First-principles data

Task: estimate the rev-vdW-DF2 result for atomic W adsorbed on W(110).
Answer: shortest W(adsorbate)–W(surface) bond length 2.46 Å